Simulation summary

Ti2Ag in I4/mmm, (001) surface, ending in Ag over Ti by r2SCAN => vacuum work function 3.72 eV
shcherbinaite (V2O5), H in an interstitial position (H_i) by r²SCAN+rVV10 with HSE06 band edges => full width at half maximum of the emission band at 300 K for hole capture at charge 0 0.41 eV